Crystal; Space group; System; Theory; Remark; Lowest optical phonon at the zone centre (negative if imaginary) [cm⁻¹]
monoclinic CuAlTe2 (copper aluminum ditelluride); Pm; under 2 GPa pressure; rev-vdW-DF2+U; doubtful; 39.00
BaAs2B2O7; R32; -; PET-OMAD-S (machine-learned potential); -; 75.71